GGA-PBE run on tungsten ditelluride, Nb-for-W substitution in a sheet, 25% Nb-doped finished: work function Φ = 4.62 eV
HSE run on In4SbAsP2 in P-42m finished: calculated energy band gap = 0.35 eV